Simulation summary

According to r2SCAN on HSE06 geometries, Na on Al's site in wurtzite AlN (space group P63mc) (charge 0, spin 1, about Cs symmetry, nucleus: N with 3 Al at 1.81 to 1.82 Å and 1 Na at 2.15 Å, 3.6 Å from the atom with the most spin) (remark: in a test radical the isotropic part was over 25% off the all-electron value) has an a_iso(¹⁴N) of 2.46 MHz and a nitrogen-14 anisotropic hyperfine parameter (A∥ − a)/2 of 2.37 MHz.